DFT results

Formula  Space group  Theory  E_f [eV/atom]
Ga3NiTi2  #25  r2SCAN  -0.46
Rh3Co2V3  #71  r2SCAN  -0.25
CrAlCdO4  #91  r2SCAN+U  -2.46
Ga6MnLa  #123  r2SCAN  -0.39
ReTl2Cl6  #225  r2SCAN+rVV10  -1.16
RhPdMnO6  #163  r2SCAN  -0.98
Cu9Se8  R3m  r2SCAN  -0.18
Ba6Bi3As  P21/c  r2SCAN+rVV10  -1.16
RhRuP  #62  r2SCAN  -0.57
Al3Ir2La2  #12  r2SCAN  -0.86
Au4AgNb  #123  r2SCAN  -0.11
SnNiPoO  #129  r2SCAN+rVV10  -0.56